Calculated properties

Formula	Case	Theory	Result
first transition state in the aqueous cleavage of the Si-Br bond of Si(SiH3)3-Br (a cluster model of silicon after a halogen's etch) by acid hydrolysis with H3O⁺	2 further explicit waters, etchant at 1 mol/L, associative path; at this point: Si-O forms	B3LYP-D4/C-PCM	Si-Br distance (bond to the leaving group) 2.328 Å; magnitude of the imaginary frequency 84 cm-1
saddle point for the gas-phase SiBr4 + Al(C2H5)3 → SiBr3CH2CH3 + Al(C2H5)2Br ligand-exchange reaction	on the singlet potential energy surface	ωB97X-D3(BJ)	Si-Br distance (breaking bond) 2.31 Å; Si-Br Mayer bond order (breaking bond) 0.92; Al-C distance (breaking bond) 2.05 Å; Al-C Mayer bond order (breaking bond) 0.68; Si-C distance (forming bond) 2.45 Å; Si-C Mayer bond order (forming bond) 0.42